According to DFT-PBEsol, Au on Al's site in alpha-Al2O3 (R-3c) (charge -2, Au relaxed off the site) has a minimum principal value of the onsite force-constant tensor Φii of the gold atom of 6.0 eV/Å², an intermediate principal on-site spring constant k_mid of gold of 16.0 eV/Å² and an Au self-force constant along the stiffest principal axis of 16.0 eV/Å².